DFT results

1. Cd2Be4SOTe4 [C2]: DFT-PBEsol formation energy -0.5 eV per atom